Simulation summary

Crystal, Space group, Method, Remark, Heat of formation [eV/atom]
orthorhombic KNaCa2I2Br4, Amm2, DFT (LDA), doubtful: it includes the strain energy of another functional's geometry, -2.03
orthorhombic Cr2Ru3Ir3, Fmmm, DFT-PBEsol, -, -0.09
orthorhombic Na3HF2, Immm, DFT-PBEsol, -, -1.88
orthorhombic Ti3Pt3PbSi2, Imm2, DFT-PBEsol, -, -0.81
tetragonal Hf2GaSb3, P-4m2, OFR2, -, -0.51
rhombohedral Cd3Zn4O7, R3m, hybrid DFT (HSE06), -, -1.26
tetragonal MgZr4Ag, P4/mmm, r2SCAN+SOC, -, -0.05
tetragonal LaZnGa2, P4/mmm, DFT (r2SCAN), -, -0.36
Ta2WVC4, Pmm2, SevenNet-l3i5 (machine-learned potential), -, -0.21
rhombohedral In5N2PAs2, R3m, DFT (r2SCAN), -, -0.06
hexagonal Zr3Ag3Cu2, P-62m, PET-OMAD-S (machine-learned potential), -, -0.10
BeMg3Se4, I-42m, DFT (r2SCAN), -, -1.30
triclinic Sn2SiGeSe8, P-1, r2SCAN+rVV10, doubtful: it includes the strain energy of another functional's geometry, -0.33
Ta2Nb2C3, R3m, hybrid DFT (HSE06), -, -0.70
cubic BaPt4In, F-43m, optB86b-vdW, -, -0.57
KNaI2Cl4, P-1, DFT (LDA), doubtful: it includes the strain energy of another functional's geometry, -1.27
HgCd3S3Se, R3m, PBEsol+D3(BJ), -, -0.50
cubic perovskite BaCrO3, -, DFT (r2SCAN), not the ground state, -2.57
hexagonal TiAg2, P6/mmm, DFT-PBEsol, -, 0.04
Pb4HgS3Se2, I4mm, DFT (r2SCAN), -, -0.55
hexagonal Ti3Cu4Si2, P-62m, DFT-PBEsol, -, -0.47
orthorhombic ordered VGe0.5Si1.5, Amm2, DFT (LDA), doubtful: it includes the strain energy of another functional's geometry, -0.40
orthorhombic Hg4BrCl5I2, Fmm2, r2SCAN+D4, doubtful: it includes the strain energy of another functional's geometry, -0.68
WRu2Ir, Ama2, OFR2, -, -0.22
orthorhombic Li2Zn, Cmcm, SevenNet-0 (machine-learned potential), -, -0.15
orthorhombic ordered In0.8Ga0.2As, Imm2, r2SCAN+rVV10, doubtful: it includes the strain energy of another functional's geometry, -0.36
tetragonal CaMo2O4, I41/amd, SOGGA11, -, -1.50
monoclinic Mg2NbN3, C2/c, PET-MAD-S 1.6+D3(BJ) (machine-learned potential), -, -1.30
rhombohedral Y2RuTe, R-3m, DFT (LDA), doubtful: it includes the strain energy of another functional's geometry, -0.62
tetragonal Sc3Pd2Ru, P4/mmm, hybrid DFT (HSE06), -, -1.01
orthorhombic K4NaLi3S2Se2, Fmm2, PET-OMAD-S (machine-learned potential), -, -1.19
tetragonal Ti2TaBi, P4/mmm, LAK, -, 0.03